formula; symmetry; case; theory; result; expt.
Sr2Co3Sb4; P-4m2; -; r2SCAN; "density 6.692 g/cm³; mean distance to the nearest neighbour 2.694 Å; lattice constant a 4.398 Å; lattice constant c 10.77 Å; mean distance from the Co site to its 4 nearest neighbours 2.486 Å"; -
Cs3InBr6; Fm-3m; -; r2SCAN; "density 3.748 g/cm³; mean distance to the nearest neighbour 3.068 Å; lattice constant a 12.07 Å; mean distance from the In site to its 6 nearest neighbours 2.679 Å"; -
CaZrO3; I4/mcm; -; HSE06; "density 4.527 g/cm³; mean distance to the nearest neighbour 2.155 Å; lattice constant a 5.657 Å; lattice constant c 8.220 Å; mean distance from the Ca site to its 8 nearest neighbours 2.659 Å"; CaZrO3 (perovskite type, Pnma): density 4.621 g/cm³ (X-ray cell volume)
GeTeSe; P-3m1; -; r²SCAN+rVV10; "density 6.025 g/cm³; mean distance to the nearest neighbour 2.672 Å; lattice constant a 3.707 Å; lattice constant c 25.87 Å; mean distance from the Ge site to its 6 nearest neighbours 2.691 Å"; GeTeSe (α): density 5.6 g/cm³
SnCdSSe; Pm; -; rev-vdW-DF2; "density 5.881 g/cm³; mean distance to the nearest neighbour 2.734 Å; lattice constant a 4.129 Å; lattice constant b 4.116 Å; lattice constant c 11.37 Å; β of the conventional cell 90.11 °"; -
AtIBr2; Cmc21; -; r²SCAN+D3(BJ); "density 5.141 g/cm³; mean distance to the nearest neighbour 2.695 Å; lattice constant a 7.554 Å; lattice constant b 9.267 Å; lattice constant c 9.167 Å; mean distance from the I site to its first shell of neighbours 2.666 Å"; -
Na2PbI4; P2/m; -; HSE06; "density 4.532 g/cm³; mean distance to the nearest neighbour 3.193 Å"; -
Sr2Pb3O8; C2/m; -; HSE06; "density 7.244 g/cm³; mean distance to the nearest neighbour 2.206 Å; lattice constant a 12.07 Å; lattice constant b 6.704 Å; lattice constant c 5.611 Å; β of the conventional cell 110.9 °"; -
SrCaAgN; Cmcm; -; r2SCAN; "density 4.639 g/cm³; mean distance to the nearest neighbour 2.568 Å; lattice constant a 3.720 Å; lattice constant b 19.49 Å; lattice constant c 4.929 Å; mean distance from the Ag site to its 2 nearest neighbours 2.838 Å"; -
NaAg2GeSi; I4mm; -; PBEsol; "density 5.811 g/cm³; mean distance to the nearest neighbour 2.608 Å; lattice constant a 4.364 Å; lattice constant c 10.19 Å; mean distance from the Na site to its 16 nearest neighbours 3.328 Å"; -
RbBrF2; R-3m; -; HSE06; "density 3.033 g/cm³; mean distance to the nearest neighbour 2.188 Å; lattice constant a 4.581 Å; mean distance from the Rb site to its 6 nearest neighbours 2.865 Å"; -
ordered Mg0.5Hg0.5BeTe2; R3m; -; HSE06; "density 5.564 g/cm³; mean distance to the nearest neighbour 2.566 Å; lattice constant a 4.257 Å; lattice constant c 42.97 Å; mean distance from the Be site to its 4 nearest neighbours 2.530 Å"; -
CaLaAuCu; F-43m; -; PBEsol; "density 7.773 g/cm³; mean distance to the nearest neighbour 3.124 Å; lattice constant a 7.215 Å; mean distance from the Cu site to its 8 nearest neighbours 3.124 Å"; -
V2MoCoIr2Si3; Amm2; -; PBEsol; "density 10.16 g/cm³; mean distance to the nearest neighbour 2.371 Å; lattice constant a 3.692 Å; lattice constant b 10.61 Å; lattice constant c 6.054 Å; mean distance from the V site to its 15 nearest neighbours 2.835 Å"; -
CsRbMgI4; Cmmm; -; HSE06; "density 3.884 g/cm³; mean distance to the nearest neighbour 3.167 Å; lattice constant a 8.304 Å; lattice constant b 18.60 Å; lattice constant c 8.308 Å"; -
ordered CrGaSe0.5S2.5; Cm; ferromagnetic (001) planes stacked antiferromagnetically; r²SCAN+rVV10; "density 4.056 g/cm³; mean distance to the nearest neighbour 2.313 Å"; -
Co4Ag; R-3m; -; PBEsol; "density 9.672 g/cm³; mean distance to the nearest neighbour 2.432 Å; lattice constant a 2.556 Å; lattice constant c 31.27 Å; mean distance from the Ag site to its 12 nearest neighbours 2.652 Å"; -
Zn2SbPO6; Cmcm; -; r2SCAN; "density 5.165 g/cm³; mean distance to the nearest neighbour 1.785 Å; lattice constant a 7.791 Å; lattice constant b 12.00 Å; lattice constant c 5.217 Å; mean distance from the Zn site to its 5 nearest neighbours 2.046 Å"; -
Mn2PdNi6; C2/m; -; r2SCAN; "density 8.895 g/cm³; mean distance to the nearest neighbour 2.470 Å; lattice constant a 8.023 Å; lattice constant b 3.645 Å; lattice constant c 7.630 Å; β of the conventional cell 108.0 °"; -
Sc2Al3SiGe; P-1; P-1 order with 0% unlike pairs; r2SCAN; "density 3.733 g/cm³; mean distance to the nearest neighbour 2.577 Å; lattice constant a 5.221 Å; lattice constant b 7.530 Å; lattice constant c 7.531 Å"; -
IrPt2AgO6; R3; -; r2SCAN; "density 11.10 g/cm³; mean distance to the nearest neighbour 2.036 Å; lattice constant a 5.369 Å; lattice constant c 14.14 Å; mean distance from the Pt site to its first shell of neighbours 2.053 Å"; -
ScTiPbN; P-3m1; -; r2SCAN; "density 7.997 g/cm³; mean distance to the nearest neighbour 2.393 Å; lattice constant a 3.269 Å; lattice constant c 14.09 Å; mean distance from the Pb site to its 12 nearest neighbours 3.179 Å"; -
MgAuAg; I4mm; -; PBEsol; "density 10.57 g/cm³; mean distance to the nearest neighbour 2.810 Å; lattice constant a 3.413 Å; lattice constant c 8.879 Å; mean distance from the Mg site to its 10 nearest neighbours 2.851 Å"; -
MgHg6Se5Te2; R3m; -; r2SCAN; "density 7.195 g/cm³; mean distance to the nearest neighbour 2.691 Å; lattice constant a 4.447 Å; lattice constant c 75.91 Å; mean distance from the Hg site to its 4 nearest neighbours 2.723 Å"; -
GeO2; C2/m; -; HSE06; "density 2.650 g/cm³; mean distance to the nearest neighbour 1.728 Å; lattice constant a 11.12 Å; lattice constant b 15.62 Å; lattice constant c 9.383 Å; β of the conventional cell 105.3 °"; GeO2 (tetragonal, P42/mnm): density 6.239 g/cm³ (298 K)
K2InAsI6; R3; -; HSE06; "density 3.903 g/cm³; mean distance to the nearest neighbour 3.058 Å; lattice constant a 8.414 Å; lattice constant c 21.43 Å; mean distance from the As site to its 6 nearest neighbours 2.878 Å"; -
Sr3Li2Zn2Sb4; P-3m1; -; PBEsol; "density 5.031 g/cm³; mean distance to the nearest neighbour 2.888 Å; lattice constant a 4.631 Å; lattice constant c 15.89 Å; mean distance from the Li site to its 3 nearest neighbours 2.674 Å"; -
V3Ir3Ge2Si; P-62m; -; r2SCAN; "density 11.46 g/cm³; mean distance to the nearest neighbour 2.499 Å; lattice constant a 6.387 Å; lattice constant c 3.704 Å; mean distance from the V site to its 11 nearest neighbours 2.800 Å"; -
MgHf2B6; P6/mmm; -; r2SCAN; "density 8.438 g/cm³; mean distance to the nearest neighbour 2.033 Å; lattice constant a 5.406 Å; lattice constant c 3.469 Å; mean distance from the Hf site to its 12 nearest neighbours 2.501 Å"; -
Hf8Co4As3P; Cm; -; r2SCAN; "density 11.87 g/cm³; mean distance to the nearest neighbour 2.494 Å; lattice constant a 10.48 Å; lattice constant b 7.258 Å; lattice constant c 7.604 Å; β of the conventional cell 111.8 °"; -
MnNiSn; P63/mmc; -; PBEsol; "density 8.947 g/cm³; mean distance to the nearest neighbour 2.552 Å; lattice constant a 4.312 Å; lattice constant c 5.356 Å; mean distance from the Sn site to its 11 nearest neighbours 2.708 Å"; -
ScHfN; P-6m2; -; r2SCAN; "density 8.518 g/cm³; mean distance to the nearest neighbour 2.369 Å; lattice constant a 3.162 Å; lattice constant c 10.69 Å; mean distance from the Hf site to its first shell of neighbours 2.919 Å"; -